| compound | space group | case | functional | remark | work function Φ [eV] |
|---|---|---|---|---|---|
| Pt6Ni5Al (100) | C2/m | 12.9 Å film | HSE12 | doubtful | 4.7 |
| PdNi4 | - | film, in (100) orientation,, about 7 Å thick ({211} on the underlying cubic axes), with Pt for the outermost Ni | r2SCAN meta-GGA | doubtful | 5.1 |
| Sc5IrPt4 | P4/mmm | (101) surface, 12.8 Å film | BEEF-vdW | - | 3.8 |
| CaPtPdGa2 (100) | P4/nmm | 6.1 Å film | DFT-LDA | - | 3.7 |
| CaAu2Al (100) | Pnma | 3.7 Å film | vdW-DF2 | - | 4.0 |
| RhPd4Ni4 | I4/mmm | (110) surface, 11.2 Å film | r2SCAN meta-GGA | - | 4.8 |
| SrCaPtAu (110) | F-43m | 5.1 Å film | r2SCAN meta-GGA | doubtful | 2.4 |
| BaIr2As2 (100) | I4/mmm | 4.0 Å film | DFT-LDA | - | 4.6 |